Simulation summary

[RPBE//rev-vdW-DF2] (CH3)2NNH2(ads) → N(CH3)2(ads) + NH2(ads) on EtCp-precovered Rh(111) (1.9 (EtCp) per nm²), 1.57 nm² cell: activation energy from the adsorbed reactant = 0.30 eV
[r2SCAN+rVV10//rev-vdW-DF2] reaction RuO(EtCp)* → RuO* + (EtCp)* on Ru(10-11) (remark: the same calculation in rev-vdW-DF2 missed its lab check; DFT didn't follow the whole path): activation energy from the adsorbed reactant = 1.20 eV
[r2SCAN+rVV10//rev-vdW-DF2] reaction HI* → H* + I* on Ir(111) precovered with 1.9 hfac per nm², 1.61 nm² cell, hfac: hexafluoroacetylacetonate (remark: the same calculation in rev-vdW-DF2 missed its lab check on clean surfaces' barriers; the saddle is mainly another motion than the bond's breaking): activation energy from the adsorbed reactant = 0.05 eV, reverse Ea relative to isolated adsorbed products = 1.86 eV
[RPBE//rev-vdW-DF2] reaction Al(N(CH3)2)3* → Al(N(CH3)2)2* + N(CH3)2* on Al-terminated θ-CuAl2(001) precovered with 2.2 acac per nm², 1.83 nm² cell, acac: acetylacetonate (remark: the surface itself rearranges; the layer rearranges into a higher form than its reference, and a lower one may exist; the layer has a lower arrangement that the search missed; the reactant is unbound in this method, so this means little): activation energy from the adsorbed reactant = 0.90 eV
[rev-vdW-DF2] the reaction MoO2Br2* → MoOBr2* + O* on Mo(110) precovered with 10.7 CO per nm², 1.12 nm² cell (remark: this method missed its lab check on clean surfaces' barriers; it may split as it lands; the saddle has no imaginary mode on a rigid slab; further bonds break past the saddle): activation energy from the adsorbed reactant = 0.43 eV
[rev-vdW-DF2] the reaction Si2H6* → 2 SiH3* on Si-terminated CoSi2(111) precovered with 0.7 iPr-dad per nm², 1.49 nm² cell, iPr-dad: 1,4-diisopropyl-1,4-diazabutadiene (remark: this method missed its lab check on clean surfaces' barriers): activation energy from the adsorbed reactant = 0.79 eV, reverse Ea relative to isolated adsorbed products = 2.39 eV, transition-state energy referenced to the vapor-phase reactant = 0.32 eV
[RPBE//rev-vdW-DF2] SiIN(CH3)2* dissociation to SiN(CH3)2* and I* on Mo/Si-terminated t-MoSi2(110) (remark: an adsorbate has partly split; the saddle has no imaginary mode on a rigid slab; the top lies below the separated reactants or products): activation energy from the adsorbed reactant = -0.22 eV
[r2SCAN+rVV10//rev-vdW-DF2] reaction Hf(CpH)(NH2)Cl2* → Hf(CpH)Cl2* + NH2* on Hf/N-terminated HfN(100) (remark: the same calculation in rev-vdW-DF2 missed its lab check): activation energy from the adsorbed reactant = 0.81 eV
[r2SCAN+rVV10//rev-vdW-DF2] CH3C(CH3)OH* dissociation to CH3C(CH2)OH* + H* at the (111) surface of platinum (remark: the same calculation in rev-vdW-DF2 missed its lab check): activation energy from the adsorbed reactant = 0.65 eV
[rev-vdW-DF2] reaction Ni(Me-amd)2* → Ni(Me-amd)* + Me-amd* on Ni/Si-terminated NiSi(111) precovered with 5.2 Cl per nm², 1.54 nm² cell, Me-amd: N,N'-dimethylacetamidinate (remark: this method missed its lab check on clean surfaces' barriers; the layer rearranges into a higher form than its reference, and a lower one may exist; the saddle has no imaginary mode on a rigid slab; the surface itself rearranges; the search may have missed a lower arrangement of the layer): activation energy from the adsorbed reactant = 0.11 eV
[RPBE//rev-vdW-DF2] H loss from cyclic C(CHCH2)CHCHCHCH* to cyclic C(CHCH)CHCHCHCH* and adsorbed H on Al-terminated Ni2Al3(10-11): activation energy from the adsorbed reactant = 1.87 eV
[optB88-vdW//rev-vdW-DF2] AlH3(N(CH3)3)* → AlH2(N(CH3)3)* + H* on Al/Ru-terminated RuAl(110) (remark: the same calculation in rev-vdW-DF2 missed its lab check; it probably has a faster way to split): activation energy from the adsorbed reactant = 0.09 eV, transition-state energy referenced to the vapor-phase reactant = -3.49 eV
[rev-vdW-DF2] surface reaction AlCl3(ads) → AlCl2(ads) + Cl(ads) on Al/Rh-terminated RhAl(110) initially covered with 11.9 F adatoms per nm², 1.01 nm² cell (remark: this method missed its lab check on clean surfaces' barriers; the surface itself rearranges; the layer rearranges into a lower form than its reference; an adsorbed state may be short-lived; it may split as it lands; counts from the reactant's rearranged layer; may include a further rebuilding of the surface): activation energy from the adsorbed reactant = 0.04 eV
[rev-vdW-DF2] Al–acac bond scission in Al(acac)Cl2* yielding AlCl2* + acac* on Al-terminated NiAl(100), acac: acetylacetonate (remark: this method missed its lab check; an adsorbate has partly split; DFT didn't follow the whole path): activation energy from the adsorbed reactant = 0.89 eV
[RPBE//rev-vdW-DF2] TaBr5* → TaBr4* + Br* step on Si-terminated TaSi2(10-12) at a N(CH3)2 precoverage of 3.9 nm⁻², 1.53 nm² cell (remark: it may split as it lands; the surface itself rearranges; the reactant is unbound in this method, so this means little): activation energy from the adsorbed reactant = 1.57 eV
[optB88-vdW//rev-vdW-DF2] reaction cyclo[CH2CH2CHCHCH]* → CpH* + H* on Al-terminated D023-ZrAl3(110) (remark: the same calculation in rev-vdW-DF2 missed its lab check): activation energy from the adsorbed reactant = 1.22 eV